Calculated properties

Crystal  Space group  Case  Functional  Remark  Result
CaAu2Al intermetallic  Pnma  Zn dopant on an Al site, substituted fraction x = 1/8  LDA  -  density of states within about 0.4 eV of the Fermi level 0.352 states/eV per atom
La5Tl3  I4/mcm  -  r2SCAN  -  density of states within about 0.4 eV of the Fermi level 0.971 states/eV per atom
MgRu2Ge2 (magnesium ruthenium germanide)  I4/mmm  Mn dopant on a Mg site, substituted fraction x = 1/5  r2SCAN  -  density of states within about 0.4 eV of the Fermi level 0.354 states/eV per atom; spin polarisation near the Fermi level -7.87 %; net spin moment of the cell 4.925 μB; largest spin moment on one atom 4.637 μB
Fe13Si2  C2/m  -  TASK  -  density of states within about 0.4 eV of the Fermi level 0.527 states/eV per atom; spin polarisation near the Fermi level -40.77 %; largest spin moment on one atom 2.640 μB
AgAu3Cu2Sn2 intermetallic  Pm  neutral missing Ag atom, supercell size: 32 atoms  AM05  -  density of states within about 0.4 eV of the Fermi level 0.338 states/eV per atom
HfMoSn2Se8 (hafnium molybdenum tin selenide)  -  Ga dopant on a Sn site in a sheet, substituted fraction x = 1/6  r2SCAN  doubtful: the cells may differ in a second way, such as a distortion that only some of them made, so their differences needn't come from the stated change  density of states within about 0.4 eV of the Fermi level 0.368 states/eV per atom
ordered Sn0.4Ge0.6  C2/m  P dopant on a Ge site (site 2 of 3), substituted fraction x = 1/18  optPBE-vdW  -  density of states within about 0.4 eV of the Fermi level 0.182 states/eV per atom
CrCo5As  P4/mmm  Ni substituting for Co (12-fold site), 1 in 20  TM  doubtful  density of states within about 0.4 eV of the Fermi level 0.961 states/eV per atom; spin polarisation near the Fermi level -48.30 %; net spin moment of the cell 6.011 μB; largest spin moment on one atom 1.225 μB
Fe2Co2Pd3Ni intermetallic  P2/m  Pb dopant on a Pd site (next to 4 Co, 4 Fe and 4 Pd), substituted fraction x = 1/12  PBEsol  -  density of states within about 0.4 eV of the Fermi level 0.973 states/eV per atom; spin polarisation near the Fermi level -66.57 %; net spin moment of the cell 43.04 μB; largest spin moment on one atom 2.898 μB
Ni6AlTe2 (nickel aluminum telluride)  Cm  neutral Al self-interstitial, supercell size: 36 atoms  r2SCAN  doubtful: a label or description may not fit the structure that was computed  density of states within about 0.4 eV of the Fermi level 0.652 states/eV per atom
TaSi2 (tantalum silicide)  P3112  Sn dopant on a Si site, substituted fraction x = 1/18  LAK  -  density of states within about 0.4 eV of the Fermi level 0.279 states/eV per atom
Ta7Cr intermetallic  R-3m  neutral interstitial B, supercell size: 32 atoms  r2SCAN  -  density of states within about 0.4 eV of the Fermi level 1.079 states/eV per atom